First-principles data

With r2SCAN+rVV10, we obtain for Cmcm SrSn(010) on Fm-3m Na2S(111) a shortest nearest-neighbour distance across the interface of 3.12 Å and a dipole potential step across the interface of 0.97 eV.

With r2SCAN+rVV10, we obtain for Cu3Au(111) on TiSi2(010) (C54 structure) an ideal work of separation (W_sep) of 2.85 J/m^2, an adhesion energy Wad (capped at twice the metal's surface energy) of 2.85 J/m^2, a Young–Dupré contact angle of 41 deg and an interfacial separation of 1.51 Å.

Calculations on Pm-3m LaPd3(111) on P4bm Ba2TiSi2O8(100) with r2SCAN+rVV10 (remark: this method failed a lab check: work of separation) yield a separation work of 0.85 J/m^2.

With r2SCAN+rVV10, we obtain for Ir(111) on TaSi2(10−11) (C40 structure) (remark: this method failed its lab check) an ideal work of separation (W_sep) of 4.52 J/m^2, an adhesion energy Wad (capped at twice the metal's surface energy) of 4.52 J/m^2 and a Young–Dupré contact angle of 56 deg.

Calculations on a Mo3Ga contact to InGaP2(001) with r2SCAN with HSE06 band edges (remark: this method failed its lab check) yield an electron Schottky barrier of 0.80 eV and a hole Schottky barrier of 0.93 eV.

With r2SCAN+rVV10, we obtain for Cmc21 Si2N2O(010) on P63/mmc Ti(10-10) (remark: this method missed its lab check) a bulk static dielectric constant of the film material along the film normal of 6.12 and a bulk electronic dielectric constant of the film material normal to the interface of 3.27.

Calculations on 1L MoSe2 contacted by HfSiS with r2SCAN+rVV10 with HSE06 band edges (remark: this method failed a lab check: a barrier's change between two contacts, against spectra) yield an electron Schottky barrier of 0.954 eV and a hole Schottky barrier of 0.851 eV.

With r2SCAN+rVV10, we obtain for Pt(001) on ZrO2(101) (tetragonal zirconia structure) an interfacial separation of 1.66 Å.